| compound | space group | functional | formation energy per atom [eV atom⁻¹] |
|---|---|---|---|
| Os3LaSi2 | P6/mmm | r2SCAN | -0.4 |